DD-PBE0 on HSE06 geometries run on theta-Al2O3 in C2/m, complex of substitutional nitrogen on the oxygen site and the aluminum vacancy (N(O)–V(Al)), charge -3, spin 1/2, on the Al site with 4 O at a mean 1.77 Å and the O site with 3 Al at a mean 1.83 Å, about Cs symmetry, nucleus: Al with 6 O at 1.80 to 2.08 Å, part of the defect, 6.52 Å from the atom with the most spin finished: quadrupole coupling eQVzz/h of ²⁷Al = -12.4 MHz, net spin on the atom (in its Voronoi cell) = 0.000 electrons